{"formula": "Au2PdMg8", "sg": "#12", "xc": "r2SCAN", "average volume per atom [Å3/atom]": 19}
{"formula": "SnGa4Mg", "sg": "#2", "xc": "r2SCAN", "average volume per atom [Å3/atom]": 21}